Task: estimate the LAK on r2SCAN geometries result for an O atom (bonded to 1 In, 1 Ga and 1 Zn; 2.97 Å from the defect) at an O vacancy (charge 0; the missing O was bonded to 1 In, 1 Ga and 2 Zn; nearest metals Ga at 1.7 Å, Zn at 1.8 Å, Zn at 2.3 Å, In at 2.4 Å and Zn at 3.2 Å) in amorphous InGaZnO4 (remark: such values missed their lab check; a learned potential made the glass).
Answer: quadrupole coupling C_Q of ¹⁷O 4.86 MHz